formula	space group	system	theory	remark	result
CdSn₂ZnO₄	Imm2	-	evGW0@r²SCAN	-	computed band gap Eg 2.0 eV
V₃O₄Se₂	P3m1	-	rVV10	-	density of electronic states g(E) within roughly 0.2 eV on either side of the Fermi level 0.729 states/eV per atom; electron spin polarization in an energy window around EF -36.91 %; largest atomic spin magnetic moment 0.446 Bohr magnetons
TiNb5NiPt	Pmm2	+0.75% biaxial strain in the (100) plane	MACE-MPA-0 (machine-learned potential)	-	mean atomic volume 17 A^3/atom
Rb₂AgCoCl₆	P-3m1	-	LDA	-	electron effective mass 1.35 m_0
lithium arsenate	P-43n	-3% biaxial strain in the (001) plane	PET-OMAD-S (machine-learned potential)	-	E_strained − E_unstrained 8.525 meV/atom; half-trace of the in-plane stress tensor (compression negative) -4.783 GPa
MnSnPAs	I2₁2₁2₁	-	r2SCAN	not the ground state	density of electronic states g(E) within roughly 0.2 eV on either side of the Fermi level 0.509 states/eV per atom; electron spin polarization in an energy window around EF -23.31 %; largest atomic spin magnetic moment 3.674 Bohr magnetons
arsenic monoselenide	P2₁/c	-1% uniaxial strain along [010]	rev-vdW-DF2	-	electron effective mass 0.54 m_0
Cu2CdGeTe4	I-42m	-	HSE06	-	formation energy from the elements -0.3 eV/atom